Calculated properties

When rutile-type cobalt difluoride (under biaxial strain of -2.4% in the (001) plane) is calculated with PBE, the net spin moment is 0.0 Bohr magnetons per atom.